DFT results

| Formula | Space group | Functional | Real part of the relative permittivity at 633 nm | Imaginary relative permittivity (2nk) at 633 nm |
|---|---|---|---|---|
| LaY2Cu2 | P4/mbm | r²SCAN | -11 | 13 |
| YRhCu4 | F-43m | r²SCAN | -1.1 | 19 |
| Sc4Mg3Al | R-3m | r²SCAN | -3.9 | 19 |
| Ni31Si12 | P321 | r²SCAN | -5.8 | 17 |
| YbTi2Al20 | Fd-3m | r²SCAN | -15 | 34 |
| Y2Mg3Cu9 | C222 | r²SCAN | -13 | 11 |
| Ca2Au4Ga3Sn | P-4m2 | r²SCAN | -12 | 16 |
| Sr2PtCu3 | Pmm2 | r²SCAN | 0.10 | 12 |
| Zr3IrPdAuZn3 | P-6 | r²SCAN | 3.3 | 25 |
| La2AlSi2 | P4/mbm | r²SCAN | 6.6 | 27 |
| Sc2NiPt2Zn | Ibam | r²SCAN | -2.6 | 24 |
| AgSn2Se3S | R-3m | r²SCAN+rVV10 | 8.2 | 4.1 |